Computed values

| Crystal | Case | Theory | Remark | Bond length B-C (the shortest at the defect) [Å] |
|---|---|---|---|---|
| 4H-silicon carbide | magnesium-on-silicon substitution paired with a boron-on-silicon substitution, 4H structure, charge state -1, defect point group C1 | PBEsol at r2SCAN's lattice | the ground state's spin is unsure | 1.663 |